Simulation summary

Calculations on In3S (R-3m, #166) with DFT (r2SCAN) (remark: doubtful) yield an ab-plane unscreened plasma frequency of 5.691 eV.
With DFT-PBEsol, we obtain for Y2Zr2GeSi (P4mm, #99) (remark: doubtful) an ab-plane unscreened plasma frequency of 3.440 eV.
Calculations on HfRhPtGa (I-4m2, #119) with DFT (r2SCAN) (remark: doubtful) yield an ab-plane unscreened plasma frequency of 1.932 eV and an in-plane ρ_0 × λ (⊥ c) of 70.59 10⁻¹⁶ Ω m².
With DFT-PBEsol, we obtain for VAu3 (I4/mmm, #139) (remark: not the ground state) an ab-plane unscreened plasma frequency of 3.961 eV, an intraband plasma frequency ω_p (E ∥ c) of 3.241 eV, a ρ × λ (directional average) of 12.47 10⁻¹⁶ Ω m², an in-plane ρ_0 × λ (⊥ c) of 11.71 10⁻¹⁶ Ω m², an out-of-plane (c-axis) ρλ product of 14.36 10⁻¹⁶ Ω m² and a VRH Poisson's ratio of 0.374.
Calculations on TaIrRhIn (I-4m2) with DFT (r2SCAN) (remark: doubtful) yield an ab-plane unscreened plasma frequency of 1.376 eV.
Calculations on ScNb2Al (P4/mmm, #123) with DFT-PBEsol yield an ab-plane unscreened plasma frequency of 3.408 eV, an intraband plasma frequency ω_p (E ∥ c) of 3.839 eV, a ρ × λ (directional average) of 15.71 10⁻¹⁶ Ω m², an in-plane ρ_0 × λ (⊥ c) of 16.98 10⁻¹⁶ Ω m² and an out-of-plane (c-axis) ρλ product of 13.67 10⁻¹⁶ Ω m².
Calculations on strontium digermanide (R-3m, #166) with DFT-PBEsol (remark: doubtful) yield an ab-plane unscreened plasma frequency of 1.755 eV.
With DFT-PBEsol, we obtain for Mg2TiCd (P4/mmm, #123) (remark: not the ground state) an ab-plane unscreened plasma frequency of 4.047 eV, an intraband plasma frequency ω_p (E ∥ c) of 3.865 eV, a ρ × λ (directional average) of 12.39 10⁻¹⁶ Ω m², an in-plane ρ_0 × λ (⊥ c) of 12.23 10⁻¹⁶ Ω m², an out-of-plane (c-axis) ρλ product of 12.74 10⁻¹⁶ Ω m² and a VRH Poisson's ratio of 0.301.
Calculations on Ru2Co (P-62m, #189) with DFT-PBEsol (remark: doubtful) yield an ab-plane unscreened plasma frequency of 4.149 eV.
With DFT (r2SCAN), we obtain for Y3Ru2Pt (P4/mmm, #123) (on the lattice of Y3Ru2Ni) (remark: doubtful) an ab-plane unscreened plasma frequency of 4.384 eV.
Calculations on TaNiP (P-6m2) (on the lattice of HfNiP) with DFT (r2SCAN) (remark: doubtful) yield an ab-plane unscreened plasma frequency of 1.629 eV.